AlN, Li on the Al site, charge 0, spin 1, about Cs symmetry, nucleus: Al with 4 N at 1.87 to 1.89 Å, 1.89 Å from the atom with the most spin by DD-PBE0 on HSE06 geometries => quadrupole coupling eQVzz/h of ²⁷Al 3.96 MHz, net spin on the atom (in its Voronoi cell) -0.001 electrons